| Compound | Symmetry | Case | Theory | Remark | Result |
|---|---|---|---|---|---|
| amorphous Ga2O3 | - | Ga atom (with a share of the trapped electrons; neighbours O at 1.84, 1.94 and 1.95 Å; nearest metal Ga at 2.49 Å; 1.6 Å from the defect) at an O vacancy (charge 0; the missing O was bonded to 3 Ga; nearest metals Ga at 1.6 Å, Ga at 1.6 Å, Ga at 1.9 Å, Ga at 3.4 Å and Ga at 3.5 Å) | HSE06 ΔSCF on r2SCAN geometries | not checked against measurements; a learned potential made the glass | core-level Ga 2p binding-energy shift (relative to its element's mean in the defect-free film) 0.14 eV |
| the gas-phase oxidative addition Mo(CO)5 + CH3CH2I → Mo(C2H5)I(CO)5 | - | - | r2SCAN-D4//ωB97X-D3(BJ) | the same calculation in ωB97M-V missed its lab check on activation energies; backside and radical paths weren't searched | activation enthalpy at 298 K (from separated reactants, singlet path) 51.4 kJ/mol |
| Ca/Sn co-substituted wurtzite GaN with cation-site fractions of 16.7% Ca and 16.7% Sn | - | stress-free, one quasi-random Ga32Ca8Sn8N48 cell | r2SCAN | not checked against measurements | static permittivity perpendicular to c (at fixed strain) 11.15; static permittivity along c (at fixed strain) 12.76 |
| gaseous RuH2F | - | name: fluorodihydridoruthenium | CCSD(T)//ωB97X-D3(BJ) | not checked against measurements; a species has a lower, rearranged form | vertical ionization energy 9.28 eV; adiabatic ionization energy (the cation is rearranged) 8.24 eV; vertical electron affinity 1.42 eV; adiabatic electron affinity 2.19 eV |
| RuAl | Pm-3m | Fe migration by the vacancy mechanism, on Al's site, paired with a vacancy of Al | optB86b-vdW on r2SCAN geometries | the same calculation in r2SCAN missed its lab check; the vacancy wasn't relaxed in its final electronic state | activation energy of diffusion at a fixed vacancy concentration 3.79 eV |
| magnesium-doped ZnO, hexagonal BN-like polymorph with planarity enforced, 50% cation-site doping | - | clamped to the wurtzite phase's (0001) plane at -1% biaxial strain, one quasi-random Zn24Mg24O48 cell | HSE06 on r2SCAN+rVV10 geometries | this method missed its lab check | computed band gap (counting any defect levels) 4.2 eV |
| added sodium atom in borosilicate glass with B:Si = 4:15 | - | charge +1, Fermi level at mid-gap, mean over cells' lowest sites | HSE06 on r2SCAN geometries | not checked against measurements; the glass is a bond-switching model | solution energy (against a free Na atom) -2.91 eV |
| diffusion of the Al self-interstitial along the coincidence interface of Al-terminated θ-CuAl2(001) with TiN(001) | - | matched at 1:4 surface cells, rotated by 0°, TiN strained by 0.3% and 0.3% | RPBE | the same calculation in r2SCAN missed its lab check; an idealized interface; the defect's lowest form includes an antisite, and might come apart | migration barrier (along [010]) 0.26 eV; migration barrier (along [-100]) 0.26 eV; migration barrier in the easiest direction minus the bulk's -0.46 eV; migration barrier in the easiest direction minus the bulk's, plus the segregation energy -1.40 eV |